Computed values

PdSi (Pnma), MnP-type structure, axes b < a < c, in shear on (001) along [010], other stresses relaxed by r2SCAN meta-GGA (remark: the structure may change to another form before the highest stress; past the first instability in r2SCAN) -> interatomic distance of the Pd-Pd neighbours stretched most by the load at 17.5% strain in shear 3.439 Å, interatomic distance of the Pd-Pd neighbours stretched most by the load at 21% strain in shear 3.530 Å, interatomic distance of the Pd-Pd neighbours stretched most by the load at 24.5% strain in shear 3.551 Å, interatomic distance of the Pd-Pd neighbours stretched most by the load at 26.6% strain in shear 3.556 Å, interatomic distance of the Pd-Pd neighbours stretched most by the load at 28% strain in shear 3.565 Å, interatomic distance of the Pd-Pd neighbours stretched most by the load at 29.8% strain in shear 3.575 Å